Crystal & Case & Theory & Remark & Length of the shortest adsorbate-to-surface Cl-La bond [Å] & Largest change in d(Si–Cl) from the free to the adsorbed molecule [Å] & Largest change in d(Si–C) from the free to the adsorbed molecule [Å] \\
\hline
SiMe3Cl adsorbed on bare hexagonal La2O3(0001) & non-dissociative adsorption, θ = 0.83 nm⁻² & r2SCAN+rVV10 & at best metastable, as a reacted form is lower in r2SCAN+rVV10 & 3.22 & 0.026 & 0.010 \\